Q: What does r2SCAN+D3(BJ) give for Au2As2SeS in Pc?
A: The atomic volume is 22.6 Å³/atom.

Q: What does r2SCAN give for Ta3Cr7FeAl in No. 156?
A: The heat of formation is 0.08 eV atom⁻¹.

Q: What does SevenNet-0 (machine-learned potential) give for Sc4PSe3 in No. 139?
A: The heat of formation is -1.65 eV atom⁻¹.

Task: estimate the r2SCAN result for V4CuNi3 in No. 42 (biaxial ε_∥ = +0.75%, (001) plane).
Answer: cell parameter a 4.986 Å, b-axis length 8.414 Å, lattice parameter c 9.085 Å, volumetric mass density 7.727 g/cm3, mean nearest-neighbour distance 2.488 Å and distance from copper to the closest atom in its first coordination shell 2.493 Å

Task: estimate the r2SCAN result for Re3Ir in No. 221 (biaxial ε_∥ = +2%, (001) plane).
Answer: DOS within ~0.2 eV of E_F 0.719 states/eV per atom, ⟨v_F⟩ 5.614 10⁵ m/s and mean biaxial stress (tension positive) 10.34 GPa

Task: estimate the r2SCAN result for La2NOCl in No. 156.
Answer: heat of formation -2.77 eV atom⁻¹

Q: What does r2SCAN give for Mg4BC in No. 156?
A: The DOS within ~0.4 eV of E_F is 0.274 states/eV per atom.

Q: What does HSE06 give for PtInPb in No. 129?
A: The DOS within ~0.2 eV of E_F is 0.321 states/eV per atom.